First-principles data

Crystal & Space group & Functional & Mean atomic volume [Å3/atom] \\
\hline
NbTaCSi & R3m & SevenNet-0 (machine-learned potential) & 14 \\